formula & space group & system & method & remark & result & experimental value \\
\hline
tetragonal ordered Ge2.5Si0.5N4 & I-4 & neutral N vacancy (VN) (next to 2 Ge and 1 Si), 28-atom cell, from the pure elements & PBE & doubtful: it includes the strain energy of another functional's geometry & defect formation energy 3.00 eV & - \\
trigonal SiC & P3m1 & (11-20) face, 9.3 Å film & PBEsol & - & average nearest-neighbor distance 1.737 Å; slab thickness between the outermost nuclei 7.850 Å; shortest interatomic distance 1.360 Å & - \\
HfTi3O8 & P2/m & Cl substituting for O (site 3 of 4), 12.5% Cl & PBEsol & - & total spin magnetic moment of the cell 0.988 Bohr magnetons; maximum local spin moment 0.361 Bohr magnetons & - \\
orthorhombic ordered W0.75Mo0.25SeTe & Pmm2 & substitutional As impurity at the Te site (AsTe) (next to 1 Mo and 2 W), 1 in 8 & PBE+D3(BJ) & - & a-axis lattice constant 3.384 Å; lattice constant b 13.10 Å; c 5.848 Å; ⟨dNN⟩ (dopant site, 3-fold coordination) 2.538 Å; change in average atomic volume -2.221 % & - \\
PdTeSe & P3m1 & (11-20) surface, 3.9 Å film & PBEsol & - & specific surface energy 0.57 J m⁻² & - \\
Pd3P2S8 & P-3m1 & sheet, 2 layers & LDA & - & CBM depth below vacuum 4.54 eV & - \\
monoclinic HfSnSe2Te2 & Pm & - & SCAN & - & density of states N(E) averaged over approximately EF ± 0.2 eV 0.245 states/eV per atom & - \\
tetragonal RuAl & P4/mmm & substitutional Au impurity at the Ru site (AuRu), under +3% of biaxial strain in the (001) plane, 1 in 16 & PBEsol & - & density of states N(E) averaged over approximately EF ± 0.4 eV 0.667 states/eV per atom & - \\
rock salt TiC & - & (001) face, 8.6 Å film & LDA & doubtful: it includes the strain energy of another functional's geometry & specific surface energy 2.12 J m⁻² & TiC (Fm-3m): mean surface energy = 1.19 J/m² (polycrystal) \\
monoclinic HfNbZrTiO8 & Pm & - & MACE-MPA-0 (machine-learned potential) & - & cell volume per atom 11.3 Å³/atom & - \\
Cd2Hg5Te7 & R3m & - & AM05 & - & calculated highest occupied to lowest unoccupied eigenvalue gap 0.000 eV & - \\
triclinic ordered Hf0.5Zr0.5Br3.5Cl0.5 & P1 & - & PBE+D3(BJ) & - & excess enthalpy over a mechanical mixture of P2 HfZrCl8 and P2 HfZrBr8 1.189 meV/atom & - \\